Relaxed structures from a DFT study of the etch step (*O)3Si(OCH3) + HF(g) + HF(g) → (*O)3SiF + CH3OH(g) + HF(g) (HF replacing OCH3, with a second HF as the proton's relay) on α-cristobalite SiO2(101) with 4.9 OCH3 per nm²

They can include metastable forms, forms that only their symmetry keeps from distorting, and reference structures, such as a clean host or a free molecule. Many lattices were held, and may come from another functional. Learned potentials proposed many of the starting structures, and made any amorphous part.

A slab (7 C, 1 F, 29 H, 63 O and 32 Si atoms), relaxed in r2SCAN+rVV10 with the first 40 atoms held:
132
Lattice="12.8567 0 0 -2.0524 12.6918 0 0 0 25" pbc="T T F"
H 7.08 2.814 6
H 3.353 5.987 6
H -0.375 9.16 6
H 8.755 12.333 6
H 1.73 0.184 6.474
H 10.859 3.357 6.474
H 7.132 6.53 6.474
H 3.405 9.703 6.474
O 5.86 1.102 7.332
O 2.133 4.275 7.332
O 11.262 7.448 7.332
O 7.535 10.621 7.332
Si 6.589 2.542 7.355
Si 2.862 5.715 7.355
Si -0.866 8.888 7.355
Si 8.264 12.061 7.355
Si 2.254 0.294 7.843
O 9.266 0.518 7.774
Si 11.383 3.467 7.843
O 5.539 3.691 7.774
Si 7.656 6.64 7.843
O 1.812 6.864 7.774
Si 3.929 9.813 7.843
O 10.942 10.037 7.774
O 0 2.816 7.898
O 9.129 5.989 7.898
O 5.402 9.162 7.898
O 1.675 12.335 7.898
Si 5.232 0.017 8.345
O 2.383 1.84 8.29
Si 1.505 3.19 8.345
O 11.512 5.013 8.29
Si 10.634 6.363 8.345
O 7.785 8.186 8.29
Si 6.907 9.536 8.345
O 4.058 11.358 8.29
O 7.806 2.577 8.414
O 4.078 5.75 8.414
O 0.351 8.923 8.414
O 9.48 12.096 8.414
Si 9.105 1.719 8.844
Si 5.377 4.892 8.846
Si 1.65 8.065 8.844
Si 10.78 11.238 8.845
O 10.408 2.674 8.868
O 6.68 5.848 8.867
O 2.953 9.022 8.868
O -0.774 12.194 8.868
O 5.26 0.655 9.831
O 1.533 3.828 9.83
O 10.667 7 9.83
O 6.933 10.171 9.833
O 8.905 1.117 10.329
O 5.183 4.29 10.33
O 1.45 7.459 10.325
O 10.583 10.635 10.328
Si 4.68 0.408 11.315
O 0.181 2.163 11.314
Si 0.956 3.582 11.316
O 9.305 5.338 11.309
Si 10.086 6.755 11.314
O 5.579 8.493 11.303
Si 6.363 9.905 11.32
O 1.856 11.681 11.314
O 3.664 1.587 11.725
O -0.063 4.765 11.717
O 9.069 7.942 11.707
O 5.334 11.088 11.722
Si 9.518 1.304 11.813
Si 5.786 4.469 11.82
Si 2.057 7.638 11.813
Si -1.672 10.814 11.818
O 10.977 0.627 11.923
O 7.251 3.799 11.932
O 3.521 6.968 11.919
O -0.207 10.143 11.929
O 9.664 2.863 12.203
O 5.933 6.029 12.213
O 2.206 9.203 12.192
O -1.521 12.377 12.202
Si 12.496 1.028 12.324
Si 8.769 4.206 12.325
Si 5.036 7.369 12.33
Si 1.313 10.542 12.319
O 5.899 0.44 12.383
O 2.168 3.619 12.385
O 11.292 6.788 12.389
O 7.565 9.949 12.395
O 8.51 0.561 12.84
Si 3.471 2.774 12.815
O 4.786 3.721 12.845
Si -0.255 5.946 12.812
O 1.054 6.902 12.843
Si 8.878 9.112 12.816
O 10.184 10.074 12.846
Si 5.165 12.295 12.772
O -0.25 1.62 13.827
O 8.89 4.799 13.827
O 5.134 7.973 13.825
O 1.444 11.132 13.824
F 4.952 11.726 14.23
O 3.192 2.224 14.308
O -0.529 5.392 14.304
O 8.618 8.54 14.301
H 0.666 3.735 14.718
H 4.349 0.552 14.753
H 6.534 6.778 14.797
H 9.856 6.931 14.769
H 0.969 0.303 14.878
H 10.188 3.54 14.854
H 2.548 9.742 14.911
C 0.004 0.81 14.973
C 9.201 3.999 14.966
C 5.558 7.24 14.972
C 1.604 10.291 14.966
H 12.069 0.065 15.112
C 4.182 1.573 15.105
H 5.129 2.124 15.083
H 8.45 3.214 15.114
C 0.469 4.743 15.093
H 1.403 5.315 15.092
C 9.625 7.941 15.116
H 10.541 8.541 15.111
H 0.776 9.578 15.051
H 4.828 6.465 15.233
H 0.031 1.468 15.843
H 9.207 4.654 15.838
H 5.644 7.947 15.798
H 1.611 10.931 15.85
H 3.812 1.547 16.131
H 0.09 4.682 16.115
H 9.236 7.897 16.135

A slab (7 C, 1 F, 29 H, 63 O and 32 Si atoms), relaxed in r2SCAN+rVV10 with the first 40 atoms held:
132
Lattice="12.8567 0 0 -2.0524 12.6918 0 0 0 25" pbc="T T F"
H 7.08 2.814 6
H 3.353 5.987 6
H -0.375 9.16 6
H 8.755 12.333 6
H 1.73 0.184 6.474
H 10.859 3.357 6.474
H 7.132 6.53 6.474
H 3.405 9.703 6.474
O 5.86 1.102 7.332
O 2.133 4.275 7.332
O 11.262 7.448 7.332
O 7.535 10.621 7.332
Si 6.589 2.542 7.355
Si 2.862 5.715 7.355
Si -0.866 8.888 7.355
Si 8.264 12.061 7.355
Si 2.254 0.295 7.843
O 9.267 0.518 7.774
Si 11.383 3.467 7.843
O 5.539 3.691 7.774
Si 7.656 6.64 7.843
O 1.812 6.864 7.774
Si 3.929 9.813 7.843
O 10.941 10.037 7.774
O 0 2.816 7.898
O 9.129 5.989 7.898
O 5.402 9.162 7.898
O 1.675 12.335 7.898
Si 5.232 0.017 8.345
O 2.383 1.84 8.29
Si 1.505 3.19 8.345
O 11.512 5.013 8.29
Si 10.634 6.363 8.345
O 7.785 8.186 8.29
Si 6.907 9.536 8.345
O 4.058 11.358 8.29
O 7.806 2.577 8.414
O 4.078 5.75 8.414
O 0.351 8.923 8.414
O 9.481 12.096 8.414
Si 9.105 1.719 8.844
Si 5.377 4.892 8.845
Si 1.65 8.064 8.844
Si 10.78 11.237 8.845
O 10.408 2.674 8.868
O 6.681 5.848 8.867
O 2.952 9.022 8.867
O -0.774 12.194 8.867
O 5.259 0.655 9.832
O 1.533 3.828 9.83
O 10.668 7.001 9.829
O 6.933 10.169 9.834
O 8.906 1.118 10.329
O 5.18 4.291 10.329
O 1.451 7.457 10.325
O 10.583 10.636 10.329
Si 4.679 0.405 11.315
O 0.183 2.16 11.31
Si 0.956 3.579 11.316
O 9.305 5.337 11.303
Si 10.085 6.754 11.312
O 5.58 8.493 11.306
Si 6.363 9.904 11.321
O 1.855 11.678 11.311
O 3.662 1.584 11.728
O -0.065 4.76 11.718
O 9.068 7.941 11.706
O 5.335 11.089 11.721
Si 9.516 1.305 11.814
Si 5.784 4.468 11.819
Si 2.056 7.636 11.813
Si -1.674 10.813 11.819
O 10.976 0.63 11.924
O 7.25 3.797 11.924
O 3.52 6.966 11.922
O -0.209 10.143 11.931
O 9.661 2.865 12.203
O 5.931 6.027 12.214
O 2.204 9.2 12.194
O -1.524 12.376 12.205
Si 12.496 1.028 12.324
Si 8.766 4.207 12.32
Si 5.036 7.369 12.332
Si 1.312 10.541 12.319
O 5.896 0.435 12.384
O 2.167 3.617 12.386
O 11.291 6.785 12.388
O 7.565 9.949 12.396
O 8.507 0.562 12.84
Si 3.471 2.773 12.816
O 4.787 3.718 12.845
Si -0.257 5.944 12.811
O 1.053 6.899 12.842
Si 8.877 9.109 12.816
O 10.183 10.071 12.847
Si 5.164 12.294 12.772
O -0.247 1.626 13.825
O 8.881 4.804 13.82
O 5.136 7.975 13.826
O 1.445 11.136 13.822
F 4.952 11.722 14.229
O 3.192 2.226 14.311
O -0.53 5.391 14.304
O 8.617 8.536 14.301
H 4.376 0.57 14.746
H 0.686 3.751 14.723
H 9.848 6.911 14.729
H 6.477 6.74 14.83
H 1.004 0.346 14.883
H 10.161 3.556 14.881
H 2.542 9.736 14.901
C 0.02 0.819 14.97
C 9.167 4.005 14.966
C 5.51 7.229 14.981
C 1.609 10.302 14.968
H 12.11 0.046 15.096
C 4.185 1.583 15.11
H 5.121 2.152 15.105
H 8.42 3.213 15.093
C 0.473 4.755 15.098
H 1.398 5.341 15.104
C 9.618 7.912 15.104
H 10.536 8.509 15.122
H 0.769 9.605 15.074
H 4.753 6.473 15.22
H 0.014 1.473 15.843
H 9.143 4.659 15.839
H 5.592 7.932 15.811
H 1.644 10.95 15.846
H 3.805 1.534 16.132
H 0.089 4.687 16.118
H 9.223 7.837 16.12
